Computed values

| Compound | Symmetry | Case | Functional | Quadrupole coupling (Os) [mm/s] | Field gradient Vzz (Os) [×10²¹ V/m²] | Field gradient's asymmetry (Os) |
|---|---|---|---|---|---|---|
| K1 O4 Os1 Rb2 | I4/mmm, no. 139 | 189Os Mössbauer spectrum | r2SCAN | 45.85 | 64.4 | 0.41 |